Calculated properties

An Y substitutional on Hf neighboring a vacancy on the O sublattice (Y(Hf)–V(O)) in hafnium silicate (HfSiO4) in #141 (charge 0, spin 1/2, about Cs symmetry, nucleus: Hf with 8 O at 2.09 to 2.27 Å, 3.64 Å from the atom with the most spin) was studied in HSE06 (remark: this charge is never the stable one; the isotropic part lacks core polarization), where its principal ¹⁷⁷Hf hyperfine value (smallest in size) equals 22.6 MHz, its principal ¹⁷⁷Hf hyperfine value (middle in size) equals 22.7 MHz and its principal ¹⁷⁷Hf hyperfine value (largest in size) equals 28.8 MHz. Within optB88-vdW//rev-vdW-DF2, I elimination from adsorbed SiH2I2 to adsorbed SiH2I on Si-terminated Mo3Si(110) already carrying 5.9 I/nm² (1.35 nm² cell) (remark: not checked against measurements) is found to have a reaction energy (each species adsorbed separately) of 1.37 eV. an N,N'-dimethylacetamidinate (Me-amd) adlayer on Al/Ru-terminated RuAl(110) (1.77 nm² cell, Me-amd: N,N'-dimethylacetamidinate) was studied in rev-vdW-DF2 (remark: a forced packing, past saturation), where its work function (3.9 per nm²) equals 2.68 eV and its mean Bader charge per adsorbate (3.9 per nm²) equals -0.65 e. the reaction Ni(CH3NC(CH3)NCH2)(Me-amd)* → Ni(Me-amd)* + CH3NC(CH3)NCH2* on Al-terminated NiAl(100) (Me-amd: N,N'-dimethylacetamidinate) was studied in optB88-vdW//rev-vdW-DF2 (remark: the same calculation in rev-vdW-DF2 missed its lab check; an earlier saddle may be higher), where its activation barrier from the adsorbed reactant equals 0.95 eV. Within r²SCAN ΔSCF on r²SCAN+rVV10 geometries, an F atom (bonded to W; F-W 1.84 Å; one of 2 alike) of intact adsorbed WF6 on clean GaN(10-10) (coverage 1.01 per nm²) (remark: its lab check passed, but had no case like this; partly dissociated, with a bond stretched by over 18%; less sure, as electrons probably drifted into a level that the hole pulls down) is found to have a core-level F 1s binding energy (from the vacuum level of the adsorbate-free surface, calibrated to one measured line) of 690.24 eV. V_Si–3H near the a-SiO2/a-InGaZnO4 interface (1.8 Å into the amorphous SiO2 from interface 1) was studied in r2SCAN (remark: one site in one model; includes a wider rearrangement of the stack; the same calculation in HSE06 missed its lab check), where its transition level above valence band of amorphous InGaZnO4 (+3/+1) equals 0.02 eV. Within binary-encounter-Bethe (BEB) theory on G0W0 levels//ωB97X-D3(BJ), gaseous PMe2(NEt2) (name: (diethylamino)dimethylphosphine) (remark: not checked against measurements) is found to have an electron energy at the peak of the ionization cross section of 70 eV. Within HSE06 on r²SCAN geometries, a Ga atom (bonded to 4 O; 3.75 Å from the defect) at interstitial H (charge -1; as a hydroxyl; nearest metals Zn at 2.4 Å, Ga at 2.4 Å, Ga at 2.6 Å, Ga at 2.8 Å and Zn at 3.1 Å) in amorphous In-Ga-Zn oxide (In:Ga:Zn = 1:3:6) (remark: such values missed their lab check; a learned potential made the glass; metals trap two of the electrons, and in HSE06 such forms are almost never as stable as charge +1) is found to have a quadrupole coupling C_Q of ⁷¹Ga of -14.8 MHz. Zn2SnO4 (P4122) with Sb on 12.5% of the Zn sites (3.1×10²¹ cm⁻³) (periodic array of neutral dopants, site beside 4 O, at the undoped r2SCAN lattice, site symmetry 2) was studied in r2SCAN (remark: not checked against measurements), where its lattice strain along c if the cell were freed equals 2.037 %, its lattice strain perpendicular to c if the cell were freed equals 1.449 %, its linear lattice strain per dopant density equals 5.33 Å³ and its calculated change in the band gap from the dopants' lattice strain alone equals -0.217 eV. A Zn atom (bonded to 4 O; 3.98 Å from the defect) at an O vacancy (charge +2; the missing O was bonded to 3 In and 1 Zn; nearest metals In at 2.5 Å, In at 2.6 Å, Zn at 2.7 Å, In at 2.9 Å and In at 3.4 Å) in amorphous phase of In-Ga-Zn-O with 3:1:1 cation stoichiometry was studied in HSE06 on r²SCAN geometries (remark: such values missed their lab check; a learned potential made the glass), where its quadrupole coupling C_Q of ⁶⁷Zn equals 19.3 MHz. A Ga atom (bonded to 5 O at 1.87 to 1.98 Å) (the lower in coupling of 2 such) in amorphous-phase Ga2O3 (defect-free, quenched sample 6) was studied in r2SCAN (remark: such values missed their lab check; a learned potential made the glass), where its quadrupole coupling C_Q of ⁷¹Ga equals -15.1 MHz and its field-gradient asymmetry η equals 0.75. Within DD-r²SCAN + one-dimensional multiphonon theory with HSE06 coupling, a Ga-on-Zn antisite defect neighboring a vacancy on the In sublattice (Ga(Zn)–V(In)) in IGZO (InGaZnO4) in #10 (with its cations ordered, on the In site with 6 O neighbours at a mean 2.19 Å, net spin 2 μB at charge 0 and 1 μB at charge -1) (remark: one charge is never the lowest (negative U); the same atoms are lower as another defect; from an extrapolated curve; other routes probably dominate; such values missed their lab check badly, and real capture can be far faster) is found to have a direct multiphonon capture cross-section at 300 K (hole capture at charge -1) of 2.1e-15 cm².